First-principles data

LAK gives Sn3SiS4Te4 (P1) (remark: doubtful: it includes the strain energy of another functional's geometry) an energy of mixing from SiSTe and SnSTe in the P21/c structure of 0.522 meV/atom.